Within HSE06, the (100) surface of LiAgSO4 (space group I-4) (5.1 Å film) is found to have an electron affinity of 3.09 eV. Within PBEsol, the (010) surface of Sn2GeSi (space group Pm) (6.4 Å film, hydrogen-capped) is found to have an electron affinity of 3.27 eV. Within PBEsol, the (101) surface plane of AlNaPo<sub>2</sub> (space group I4/mcm, no. 140) (8.0 Å film) is found to have an electron affinity of 3.57 eV. The (001) surface plane of ErAgTe<sub>2</sub> (erbium silver telluride) (space group P-42<sub>1</sub>m, no. 113) (9.4 Å film) was studied in r²SCAN (remark: doubtful: the cell isn't fully relaxed), where its electron affinity equals 5.13 eV.